Relaxed structures from a DFT study of perovskite KNbO3; (110) film at +2% biaxial strain

They can include metastable forms, forms that only their symmetry keeps from distorting, and reference structures, such as a clean host or a free molecule. Many lattices were held, and may come from another functional. Learned potentials proposed many of the starting structures, and made any amorphous part.

A crystal, started in the perovskite structure (KNbO3), loosely relaxed in PBEsol while clamped as a (110) film:
{"group": "Pc", "cell": {"a": 3.974, "b": 4.085, "c": 8.14, "beta": 91.8}, "sites": [["K", "2a", 0.9968, 0.4956, 0.5058], ["Nb", "2a", 0.4927, 0.0263, 0.7626], ["O", "2a", 0.004, 0.0144, 0.2429], ["O", "2a", 0.5034, 0.4848, 0.7469], ["O", "2a", 0.5053, 0.0003, 0.9925]]}

A crystal, started in the perovskite structure (KNbO3), loosely relaxed in PBEsol while clamped as a (110) film:
{"group": "P2_1", "cell": {"a": 3.997, "b": 8.17, "c": 4.036, "beta": 91.98}, "sites": [["K", "2a", 0.0027, 0.0069, 0.4961], ["Nb", "2a", 0.4859, 0.264, 0.021], ["O", "2a", 0.0048, 0.2447, 0.9885], ["O", "2a", 0.4936, 0.7461, 0.5101], ["O", "2a", 0.4996, 0.4924, 0.0004]]}

A crystal, started in the perovskite structure (4 K, 4 Nb and 12 O atoms), relaxed in r2SCAN+rVV10 while clamped as a (110) film:
20
Lattice="4.0222 -0.0668 -4.087 4.0222 -0.0668 4.0873 0.1297 -8.0407 -0.0003" pbc="T T T"
Nb 6.024 -6.063 -2.136
Nb 5.96 -2.043 -2.135
O 4.132 -6.144 -1.986
O 6.108 -4.169 -1.986
O 2.086 -4.102 -1.986
O 4.067 -2.124 -1.986
O 2.021 -0.082 -1.986
O 6.044 -0.149 -1.986
K 8.115 -8.153 -0.029
K 4.092 -8.086 -0.029
K 4.027 -4.066 -0.029
K 8.05 -4.132 -0.029
O 6.122 -6.159 0.085
O 2.1 -6.092 0.085
O 2.035 -2.072 0.085
O 6.057 -2.139 0.086
Nb 6.024 -6.063 1.952
Nb 5.96 -2.043 1.952
O 4.132 -6.144 2.101
O 4.067 -2.124 2.101

A crystal, started in the perovskite structure (4 K, 4 Nb and 12 O atoms), relaxed in LDA while clamped as a (110) film:
20
Lattice="3.9718 -0.0671 -4.0436 3.9718 -0.0671 4.0431 0.1431 -7.9525 0.0006" pbc="T T T"
O 4.071 -6.072 -1.961
O 6.03 -4.109 -1.963
O 2.058 -4.042 -1.963
O 4 -2.096 -1.961
O 1.986 -0.065 -1.963
O 5.958 -0.133 -1.963
K 8.035 -8.07 -0.031
K 4.063 -8.003 -0.031
K 7.964 -4.094 -0.031
K 3.992 -4.027 -0.031
O 6.051 -6.089 0.069
O 2.079 -6.022 0.069
O 5.979 -2.113 0.069
O 2.007 -2.046 0.069
Nb 2.016 -5.953 1.943
Nb 5.988 -6.02 1.943
Nb 1.945 -1.977 1.943
Nb 5.917 -2.044 1.942
O 4.071 -6.072 2.083
O 4 -2.096 2.082

A crystal, started in the perovskite structure (4 K, 4 Nb and 12 O atoms), relaxed in PBEsol while clamped as a (110) film:
20
Lattice="4.0037 -0.0519 -4.0868 4.0037 -0.0519 4.0829 0.1624 -8.0659 0.0039" pbc="T T T"
Nb 6.035 -6.052 -2.132
Nb 5.953 -2.019 -2.134
O 4.129 -6.155 -1.979
O 6.092 -4.166 -1.99
O 2.088 -4.114 -1.988
O 4.048 -2.122 -1.981
O 2.007 -0.081 -1.99
O 6.01 -0.133 -1.992
K 4.11 -8.09 -0.03
K 8.113 -8.142 -0.032
K 4.029 -4.057 -0.032
K 8.032 -4.109 -0.033
O 6.117 -6.157 0.084
O 2.113 -6.105 0.086
O 2.032 -2.073 0.084
O 6.035 -2.124 0.082
Nb 6.035 -6.052 1.953
Nb 5.953 -2.019 1.951
O 4.129 -6.155 2.106
O 4.048 -2.122 2.104

A crystal, started in the perovskite structure (4 K, 4 Nb and 12 O atoms), relaxed in PBEsol while clamped as a (110) film:
20
Lattice="4.0242 -0.0723 -4.084 4.0242 -0.0723 4.0857 0.1213 -8.025 -0.0017" pbc="T T T"
Nb 6.021 -6.067 -2.132
Nb 5.96 -2.054 -2.131
O 4.128 -6.136 -1.986
O 6.109 -4.166 -1.982
O 2.085 -4.093 -1.983
O 4.067 -2.124 -1.986
O 6.049 -0.153 -1.981
O 2.025 -0.081 -1.982
K 4.083 -8.076 -0.032
K 8.107 -8.148 -0.032
K 4.022 -4.064 -0.032
K 8.046 -4.136 -0.031
O 6.119 -6.155 0.084
O 2.095 -6.082 0.084
O 2.034 -2.07 0.084
O 6.058 -2.142 0.085
Nb 6.021 -6.067 1.953
Nb 5.96 -2.054 1.954
O 4.128 -6.136 2.098
O 4.067 -2.124 2.099
